r2SCAN+U predicts that monoclinic ZrVSi$_2$O$_7$ in #5 (at T = 300 K) has a third-order force as a percentage of the second-order force for classical thermal displacements of 14, a four-phonon scattering as a percentage of all scattering of heat-carrying phonons of 16 and a coherence contribution to lattice thermal conductivity in percent of 4.

HSE06 + SOC gives hole-type charge carriers in orthorhombic SiSeS in #46 a thermopower at 900 K for a doping level of 1e+18 cm⁻³ of 756 uV/K, a thermopower at 900 K for a doping level of 1e+19 cm⁻³ of 558 uV/K, a thermopower at 900 K for a doping level of 1e+20 cm⁻³ of 360 uV/K and a thermopower at 900 K for a doping level of 1e+21 cm⁻³ of 163 uV/K.

r2SCAN+rVV10 gives cubic ordered Hg$_{0.25}$Cd$_{0.75}$Se in #215 an ω$_{max}$ of 199 cm^-1, a frequency of the uppermost LO branch as q → 0 of 199 cm^-1, a first moment of the normalized phonon density of states of 118 cm^-1, a Debye temperature from the mean phonon frequency of 227 K, a largest frequency gap in the phonon band structure of 28 cm^-1 and a phonon zero-point energy E$_{ZP}$ of 22.0 meV/atom.

r2SCAN + SOC gives electron transport in trigonal CaIr$_2$P$_2$ in #154 (remark: The undoped crystal's own electrons and holes change the coefficient by 10 μV/K or more up to 10¹⁸ per cm³ at 300 K, up to 10¹⁹ at 600 K and up to 10²⁰ at 900 K, and the second set's often at heavier doping and lower temperature too. Those values hang on the gap, and on giving electrons and holes the same relaxation time. r2SCAN usually makes a gap too narrow. HSE06 gives these bands a gap of 0.57 eV) a thermopower at 300 K for a doping level of 1e+18 cm⁻³ of -569 uV/K, a thermopower at 300 K for a doping level of 1e+19 cm⁻³ of -390 uV/K, a thermopower at 300 K for a doping level of 1e+20 cm⁻³ of -210 uV/K and a thermopower at 300 K for a doping level of 1e+21 cm⁻³ of -88 uV/K.